MACE-MPA-0 (machine-learned potential) gives the (11-20) face of rhombohedral ordered PbS0.5Te0.5 (R3m) (10.6 Å film) a surface energy of 0.20 J/m2. r2SCAN+SOC predicts that the neutral H interstitial in tetragonal NbWMo14 (P4/mmm) (32-atom cell, from the pure elements) (remark: doubtful: it includes the strain energy of another functional's geometry) has a formation energy of 0.54 eV. PBEsol predicts that a neutral Ti-on-Li antisite defect in tetragonal Li2BaTiO4 (I-42m) (32-atom cell) has a net spin moment of the cell of 1 μB and a largest spin moment on one atom of 0.383 μB. r2SCAN+rVV10 gives FeCo6P4 (P-6m2) (remark: not the ground state; doubtful: the run may have ended in a false, metastable or unconverged electronic or spin state) a density of states within about 0.4 eV of the Fermi level of 0.567 states/eV per atom, a spin polarisation near the Fermi level of -37.12 % and a largest spin moment on one atom of 3.095 μB. HSE06 gives the (010) face of monoclinic Sb3Te2Se2 (C2/m) (10.7 Å film) a density of states within about 0.2 eV of the Fermi level of 0.214 states/eV per atom. HSE06 predicts that the (010) face of monoclinic ZrTe2 (C2/m) (7.7 Å film) has a calculated band gap of 0.00 eV. MACE-MPA-0 (machine-learned potential) predicts that tetragonal VW2Cr3 (P4/mmm) has a lowest optical phonon at the zone centre (negative if imaginary) of 96.09 cm⁻¹. r2SCAN predicts that the (110) face of cubic MnRhCoSi (F-43m) (6.1 Å film) has a work function of 4.58 eV. GFN1-xTB (tight binding) gives a neutral Ge vacancy (site 4 of 11) in SnGe11Si4 (P1) (32-atom cell) a density of states within about 0.4 eV of the Fermi level of 0.243 states/eV per atom. HSE06 gives the (110) face of cubic MgSc2Ir (Fm-3m) (7.0 Å film) a density of states within about 0.2 eV of the Fermi level of 0.689 states/eV per atom. rev-vdW-DF2 predicts that Zr at the Ta position in tetragonal Ta4Mo5 (I4/mmm) (1 in 12) has a density of states within about 0.4 eV of the Fermi level of 0.701 states/eV per atom. r2SCAN predicts that tetragonal ordered Zr0.8Ti0.2In (P4/mmm) has a density of states within about 0.2 eV of the Fermi level of 0.625 states/eV per atom. r2SCAN predicts that a neutral Mo-on-Hf antisite defect in tetragonal HfTiMoCu (P4mm) (32-atom cell) has a density of states within about 0.4 eV of the Fermi level of 0.874 states/eV per atom. r2SCAN predicts that Hf substituting for Nb (next to 2 Cu and 12 Nb) in Nb3Cu2 (I4/mmm) (1 in 15) has a lattice constant a of 3.288 Å, a lattice constant c of 14.59 Å, a mean distance from the doped site to its 14 nearest neighbours of 2.996 Å and a change in volume per atom of 0.826 %. PET-OMAD-S (machine-learned potential) predicts that orthorhombic Hf3In5 (Cmmm) has an elastic Debye temperature of 237.4 K. r2SCAN gives monoclinic Cd8Te3Se4S (Cm) a formation energy of -0.67 eV/atom. PET-OMat-S+D3(BJ) (machine-learned potential) gives rhombohedral CdZn4SeTe4 (R3m) a bulk modulus of 47 GPa. HSE06 gives the (110) face of tetragonal Co2ZnGe (P4/mmm) (10.0 Å film) a work function of 4.72 eV. PBEsol predicts that a neutral Ni-on-Sb antisite defect (5-fold site) in triclinic Ni3Sn2Sb2 (P1) (35-atom cell, from the pure elements) has a formation energy of 1.04 eV. r2SCAN gives the (010) face of monoclinic BeHg4Te5 (Cm) (8.9 Å film) an ionization potential of 5.21 eV. PBEsol+DMFT predicts that monoclinic MnSn2O2Cl2 (C2/m) (remark: not the ground state) has a largest lasting moment of a d shell in the paramagnet of 4.834 μB and a largest instantaneous moment of a d shell of 4.851 μB. HSE06 gives a thin (10-10)-oriented layer of La2Pd6Al (about 10 Å thick (on the ordered crystal's own axes), with Y for the outermost La) a density of states within about 0.2 eV of the Fermi level of 0.322 states/eV per atom. PET-OMat-S (machine-learned potential) gives In at the Sn position in tetragonal SnTe3 (P4/mmm) (1 in 8) a substitution energy of -0.04 eV. MS1 predicts that Au at the Ag position (next to 8 Ag and 4 Cu) in tetragonal Ag4Cu (I4/mmm) (1 in 20) has a density of states within about 0.4 eV of the Fermi level of 0.255 states/eV per atom.